- ordered NiGe0.5Si0.5 (Pmn21, No. 31), +2% biaxial strain in the (010) plane: PBE longest distance from Ge to its first shell of neighbours 2.801 Å, strain normal to the (010) plane -1.788 %
- ordered Sn0.5Si0.25Ge0.25O2 (P1, No. 1): PBEsol longest distance from Ge to its first shell of neighbours 1.751 Å
- Ge3Si7 (Cm), -1.6% uniaxial strain along [010]: PBE longest distance from Ge to its first shell of neighbours 2.447 Å, mean transverse strain 0.312 %
- In2GeHfO7 (Cm), +3% biaxial strain in the (001) plane: PBEsol longest distance from Ge to its first shell of neighbours 1.803 Å, strain normal to the (001) plane -3.083 %
- ordered Ge0.5Si0.5O2 (P21, No. 4), +0.75% biaxial strain in the (001) plane: PBE longest distance from Ge to its first shell of neighbours 1.768 Å, strain normal to the (001) plane -0.103 %
- CoNiGeSi (P21, No. 4), -2% biaxial strain in the (001) plane: PBE longest distance from Ge to its first shell of neighbours 2.877 Å, strain normal to the (001) plane 2.459 %
- Co2GeSi (P21), -1.5% uniaxial strain along [100]: r2SCAN longest distance from Ge to its first shell of neighbours 2.822 Å, mean transverse strain 0.467 %
- LuGe2 (Cmmm, No. 65): r2SCAN longest distance from Ge to its first shell of neighbours 2.965 Å
- ordered PtNiSi0.5Ge1.5 (Pm, No. 6), -3% biaxial strain in the (001) plane: PBEsol longest distance from Ge to its first shell of neighbours 2.693 Å, strain normal to the (001) plane 3.709 %
- ordered Si0.5Ge0.5 (P1, No. 1), at 5 GPa: PBE longest distance from Ge to its first shell of neighbours 2.475 Å, change in volume -6.207 %
- Ge2SiN4 (Cc, No. 9), -1.5% biaxial strain in the (100) plane: PBEsol longest distance from Ge to its first shell of neighbours 1.870 Å, strain normal to the (100) plane 1.157 %
- ordered Sn0.5Ge0.25Si0.25 (Pm, No. 6), -2% uniaxial strain along [001]: PBE longest distance from Ge to its first shell of neighbours 2.726 Å, mean transverse strain 0.389 %
- Pd3Zn3SnGe (Pm), +2.4% biaxial strain in the (001) plane: PBEsol longest distance from Ge to its first shell of neighbours 2.900 Å, strain normal to the (001) plane -3.143 %
- GeSi3O8 (Cmmm), +1.5% biaxial strain in the (010) plane: PBE longest distance from Ge to its first shell of neighbours 1.919 Å, strain normal to the (010) plane -0.410 %
- Si5C3Ge2 (Imm2, No. 44), +2% biaxial strain in the (001) plane: r2SCAN longest distance from Ge to its first shell of neighbours 2.338 Å, strain normal to the (001) plane -1.573 %
- SnGeSi4 (Imm2, No. 44), +0.5% biaxial strain in the (001) plane: PBEsol longest distance from Ge to its first shell of neighbours 2.426 Å, strain normal to the (001) plane -0.416 %
- GeAs2S2Te2 (Imm2, No. 44): r2SCAN longest distance from Ge to its first shell of neighbours 2.226 Å
- HfTiGe2Si2 (F222), -2% uniaxial strain along [100]: PBEsol longest distance from Ge to its first shell of neighbours 2.899 Å, mean transverse strain 0.385 %
- W3GeSi5 (Fmm2, No. 42), at 2.5 GPa: PBEsol longest distance from Ge to its first shell of neighbours 2.646 Å, change in volume -1.080 %
- Cu2GeTe3 (Imm2), -2% biaxial strain in the (100) plane: PBEsol longest distance from Ge to its first shell of neighbours 2.689 Å, strain normal to the (100) plane 2.018 %
- orthorhombic NiGe (Pnma, No. 62), -1.5% uniaxial strain along [100]: PBE longest distance from Ge to its first shell of neighbours 2.523 Å, mean transverse strain 0.563 %
- ordered GeS0.25Se0.75 (Pm, No. 6), -0.75% uniaxial strain along [010]: rev-vdW-DF2 longest distance from Ge to its first shell of neighbours 2.607 Å, mean transverse strain 0.320 %
- SnSiGeAs4 (P2, No. 3), -1% biaxial strain in the (001) plane: PBE longest distance from Ge to its first shell of neighbours 2.525 Å, strain normal to the (001) plane 0.860 %
- Rb2GeS3 (C2/m), +1.5% biaxial strain in the (001) plane: PBEsol longest distance from Ge to its first shell of neighbours 2.304 Å, strain normal to the (001) plane -0.876 %
- ordered Sn0.25Ge0.75Te (Cm, No. 8), +1.2% biaxial strain in the (001) plane: PBEsol longest distance from Ge to its first shell of neighbours 3.204 Å, strain normal to the (001) plane -0.981 %
- ordered Sn0.5Si1.5GeC (Pmm2, No. 25), -1.5% uniaxial strain along [010]: PBEsol longest distance from Ge to its first shell of neighbours 2.433 Å, mean transverse strain 0.452 %
- ordered Sn0.5Ge0.5C (Cm, No. 8), -0.5% biaxial strain in the (001) plane: r2SCAN longest distance from Ge to its first shell of neighbours 2.026 Å, strain normal to the (001) plane 0.139 %
- LaPt2GeSn (Pmm2, No. 25), +1.5% uniaxial strain along [001]: PBEsol longest distance from Ge to its first shell of neighbours 2.615 Å
- ordered PdNiGe0.5Si1.5 (Pm, No. 6), -0.5% biaxial strain in the (001) plane: PBE longest distance from Ge to its first shell of neighbours 2.686 Å, strain normal to the (001) plane 0.541 %
- Ge4SSe2Te (Pm), -2% biaxial strain in the (001) plane: rev-vdW-DF2 longest distance from Ge to its first shell of neighbours 2.855 Å, strain normal to the (001) plane 0.914 %
- thortveitite-type In2Ge2O7, at 3 GPa: PBE longest distance from Ge to its first shell of neighbours 1.785 Å, change in volume -2.214 %
- Si2GeN4 (P21/m, No. 11), +2% uniaxial strain along [100]: LDA longest distance from Ge to its first shell of neighbours 1.851 Å, mean transverse strain -0.560 %